Computed values

formula & space group & system & method & remark & result \\
\hline
(001)-oriented Ba2InTe4 surface & #11 & 9.3 Å slab & r2SCAN & - & density of states within about 0.2 eV of the Fermi level 0.070 states/eV per atom \\
full-Heusler HfNi2Sn & Fm-3m & Ta substituting for Hf, 1 in 8 & r2SCAN & - & lattice constant a 6.218 Å; mean distance from the doped site to its 8 nearest neighbours 2.596 Å; change in volume per atom -0.454 % \\
Mg2CdHgTe4 & #82 & P substituting for Te, 1-in-16 replacement & PET-OMat-S (machine-learned potential) & - & substitution energy 1.1 eV \\
TaMo2Si4 & #38 & - & MACE-MPA-0 (machine-learned potential) & - & bulk modulus 271 GPa \\
La3In2Ge & - & (10-10) film, about 9 Å thick (on the ordered crystal's own axes), with Ga for the outermost In & MS-PBEl & - & work function 2.7 eV \\
NbRuIr2 & #123 & neutral vacancy on the Ir sublattice, 32-atom simulation cell & r2SCAN & - & density of states within about 0.4 eV of the Fermi level 0.717 states/eV per atom \\
MgY2S3 & #164 & - & PBEsol & - & elastic constant C44 65.13 GPa; Poisson's ratio (Hill average) 0.272; longitudinal speed of sound in a polycrystal 6.043 km/s; transverse speed of sound in a polycrystal 3.381 km/s; elastic Debye temperature 416.1 K \\
Sc2GeTe & #160 & - & PBEsol & - & density of states within about 0.2 eV of the Fermi level 0.298 states/eV per atom; mean Fermi velocity 4.124 10⁵ m/s; shear modulus (Hill average) 35.09 GPa; Young's modulus (Hill average) 90.72 GPa; elastic constant C11 111.1 GPa; elastic constant C12 47.14 GPa \\
La3PtSi3 & #2 & neutral Pt self-interstitial, 28-atom supercell, referenced to the pure elements & SG4 & doubtful: it includes the strain energy of another functional's geometry & formation energy 0.0 eV \\
IrPt & - & (001) film, about 8 Å thick, with Ni for the outermost Ir & r2SCAN & - & work function 5.2 eV \\
ZrTa5C6 & #65 & - & r2SCAN & - & formation energy -0.8 eV/atom \\
Hf4BN2 & #63 & P substituting for N, 1-in-12 replacement & r2SCAN & - & substitution energy 2.6 eV \\
MoPt3 & #194 & - & HSE06 & - & formation energy -0.3 eV/atom \\
Ca2CdAsSb & #36 & - & WC & - & calculated band gap 0.7 eV \\
KNaMg2P2 & #99 & neutral vacancy on the P sublattice (site 1 of 2), 24-atom simulation cell & HLE17 & doubtful & calculated widest gap near the Fermi level 0.427 eV \\
PdF4 & - & (100) film, about 12 Å thick, with Cl for the outermost F & r2SCAN & - & electron affinity 8.2 eV \\